Computed values

ordered Sc$_{3}$Al$_{0.5}$Ga$_{0.5}$Si$_{2}$ in No. 12 by vdW-DF2 -> atomic volume 19.6 Å³ per atom
intermetallic TiAuAl in No. 216 by EAM (force field) -> atomic volume 20.7 Å³ per atom